Calculated properties

GGA-PBEsol predicts that monoclinic YScTa<sub>2</sub>Ir<sub>4</sub>Sb<sub>4</sub> (space group P2<sub>1</sub>) ((2,2) superlattice) has a formation enthalpy of -0.75 eV/atom.
GGA-PBEsol predicts that hexagonal YTaN<sub>2</sub> (space group P6<sub>3</sub>/mmc) has a formation enthalpy of -1.66 eV/atom.
MEAM (force field) predicts that hexagonal Mn<sub>6</sub>CoNi (space group P-6m2) ((2,2) superlattice) has an atomic volume of 12.0 Å3/atom.
HSE06 hybrid DFT predicts that orthorhombic LaAuO<sub>3</sub> (space group Ama2) has a strong-absorption edge at α = 10 × 10⁴ cm⁻¹ of 3.950 eV, a reflectance at 589 nm of 15.56 %, a refractive index n (λ = 589 nm) of 2.303, an imaginary part of the refractive index at 589 nm of 0.000, a refractive index n (λ = 193 nm) of 2.153 and an imaginary part of the refractive index at 193 nm of 1.295.
GGA-PBEsol gives orthorhombic V<sub>2</sub>RuPt (space group Pmmm) ((1,1) superlattice) a calculated band gap of 0.00 eV.
EAM (force field) gives orthorhombic ordered TaMo<sub>1.5</sub>W<sub>1.5</sub> (space group Pmmm) ((1,1) superlattice) an atomic volume of 16.2 Å3/atom.
PET-OMat-S (machine-learned potential) predicts that hexagonal Zr<sub>3</sub>Pb (space group P6<sub>3</sub>/mmc) has an atomic volume of 23.0 Å3/atom.
SevenNet-l3i5 (machine-learned potential) gives trigonal MgLuAu<sub>2</sub>Zn<sub>2</sub> (space group P-3m1) a formation enthalpy of -0.55 eV/atom.
TASK predicts that monoclinic Hf<sub>2</sub>Ti<sub>2</sub>Te<sub>3</sub>Se<sub>3</sub> (space group Pm) ((1,1) superlattice) has a calculated band gap of 0.00 eV.
rev-vdW-DF2 gives a sheet of ordered Sn<sub>0.5</sub>Ge<sub>0.5</sub>Te (bilayer, parallel stacking, Sn above subsurface Te) a N(E) within ~0.2 eV of E<sub>F</sub> of 0.259 states/eV per atom and an interlayer binding energy E<sub>b</sub> of the two sheets of 0.417 J m-2.
WC predicts that monoclinic AgPtCu<sub>2</sub> (space group P2/m) ((1,1) superlattice) has a N(E) within ~0.4 eV of E<sub>F</sub> of 0.377 states/eV per atom.
PET-OMAD-S (machine-learned potential) predicts that monoclinic VWIr<sub>4</sub> (space group P2/m) ((1,1) superlattice) has an atomic volume of 14.1 Å3/atom.